Simulation summary

With PET-OMAD-S (machine-learned potential), we obtain for WMoNb2Se10 (P-4m2) a min. optical phonon freq. at Γ (imag. as negative) of -31.73 cm-1.
Calculations on HgMg3S4 (Pmm2) with PET-OMat-S (machine-learned potential) (remark: without LO-TO splitting) yield a highest phonon wavenumber at q = 0 (without LO–TO splitting) of 344 cm-1.
Calculations on PbCdSSe (R3m) with LDA yield a hole conductivity effective mass (directional harmonic mean) of 0.637 m_e.
With r²SCAN+D3(BJ), we obtain for C4Br4S3 (P-1) (remark: without LO-TO splitting) a highest phonon wavenumber at q = 0 (without LO–TO splitting) of 1409 cm-1.
Calculations on Ni2Au2TeO6 (C2/m) with AM05+U (remark: not the ground state) yield a DOS near E_F (about ±0.4 eV) of 0.065 states/eV per atom, a spin polarisation near the Fermi level of 14.66 % and a maximum local spin moment of 1.746 Bohr magnetons.
Calculations on C7H10O5 (P1) (pressure: 3 GPa) with r²SCAN+D3(BJ) yield a maximum first-shell C–neighbour separation r_max of 1.493 Å and a dilatation ΔV/V of -14.06 %.
With MACE-MPA-0 (machine-learned potential), we obtain for Co6IrRu (Pmm2) a heat of formation of 0.07 eV atom⁻¹.
Calculations on AlTi2N MAX phase ((11-20) plane strained biaxially by -1.5%) with r2SCAN yield a DOS near E_F (about ±0.2 eV) of 0.439 states/eV per atom, an energy difference ΔE with respect to the unstrained lattice of 7.018 meV atom⁻¹ and a mean in-plane stress σ_∥ (positive = tensile) of -5.933 GPa.
With HSE06, we obtain for Ni4PtCo2Fe (Pmmm) a mean atomic volume of 12.1 Å3/atom.
With N12, we obtain for In3Te2S2 (C2/m) (on the lattice of Y3Te2S2) a DOS near E_F (about ±0.2 eV) of 0.271 states/eV per atom.
With r²SCAN-L, we obtain for Al3AgNiPtZr3 (P-62c) (remark: doubtful: it includes the strain energy of another functional's geometry) an energy relative to the P-6 ordering of 7.352 meV atom⁻¹.
Calculations on AgInTe2 (Pna21) with r2SCAN yield a strong optical absorption onset E_onset at 10 μm⁻¹ of 1.878 eV, a reflectivity at 589 nm of 32.83 %, a real refractive index (589 nm) of 3.435, an imaginary refractive index (589 nm) of 0.887, a real refractive index (193 nm) of 1.317 and an imaginary refractive index (193 nm) of 2.024. In the lab, AgInTe2 (chalcopyrite, I-42d) shows a refractive index of 3.4.